Calculated properties

Task: estimate the r2SCAN result for stannite Cu2HgGeS4 in I-42m.
Answer: calculated density 5.52 g/cc, energy relative to competing phases -1 meV/atom and cohesive energy per atom 3.37 eV per atom
In experiments on it, the density is 5.5339 g/cm³ (tetragonal, low-temperature modification, X-ray density).

Task: estimate the r2SCAN result for Y5SbTe4 in I4/mmm.
Answer: calculated density 6.05 g/cc, energy relative to competing phases 22 meV/atom, cohesive energy per atom 4.74 eV per atom and electronic DOS g(EF) 0.45 per eV per atom

Q: What does r2SCAN+U give for Cs2CoSiO4 in Cmc21?
A: The calculated density is 4.66 g/cc and the energy relative to competing phases is -28 meV/atom.

Q: What does r2SCAN+U give for almandine garnet Fe3Al2Si3O12?
A: The calculated density is 4.31 g/cc and the energy relative to competing phases is -2 meV/atom.
Experiment gives it a density of 4.25 g/cm³ (almandite (garnet), printed as specific gravity).

Q: What does r2SCAN give for MnFeAl in P4/nmm?
A: The calculated density is 5.70 g/cc, the energy relative to competing phases is 45 meV/atom, the cohesive energy per atom is 4.02 eV per atom and the electronic DOS g(EF) is 0.51 per eV per atom.

Task: estimate the r2SCAN result for Ti2SnC MAX phase.
Answer: calculated density 6.32 g/cc, energy relative to competing phases -40 meV/atom, cohesive energy per atom 5.86 eV per atom and electronic DOS g(EF) 0.43 per eV per atom
In experiments on Ti2SnC (P63/mmc), the density is 6.36 g/cm³.

Q: What does r2SCAN give for Tb2Cu2Cd in Cmmm?
A: The calculated density is 8.73 g/cc, the energy relative to competing phases is -19 meV/atom and the electronic DOS g(EF) is 0.68 per eV per atom.

Q: What does r2SCAN give for zinc-blende AlP in F-43m?
A: The calculated density is 2.34 g/cc, the energy relative to competing phases is -587 meV/atom and the cohesive energy per atom is 4.23 eV per atom.
As measured, AlP (F-43m) has a density of 2.4 g/cm³ (cubic, 300 K) and a cohesive energy of 4.26 eV per atom (bulk 3D crystal).

Q: What does r2SCAN give for Tb2PtAl4Si2 in I4/mmm?
A: The calculated density is 6.63 g/cc, the energy relative to competing phases is 14 meV/atom and the electronic DOS g(EF) is 0.31 per eV per atom.

Task: estimate the r2SCAN result for cadmium thiogallate (CdGa2S4).
Answer: calculated density 3.95 g/cc, energy relative to competing phases -30 meV/atom and cohesive energy per atom 3.48 eV per atom
As measured, it has a density of 4.03 g/cm³ (defect chalcopyrite).

Task: estimate the HSE06 result for Y5CuS4 in I4/m.
Answer: calculated density 4.94 g/cc and energy relative to competing phases 6 meV/atom

Task: estimate the r2SCAN result for antifluorite Mg2Sn.
Answer: calculated density 3.61 g/cc, energy relative to competing phases -64 meV/atom and cohesive energy per atom 2.47 eV per atom
In experiments on Mg2Sn (Fm-3m), the density is 3.53 g/cm³ (antifluorite).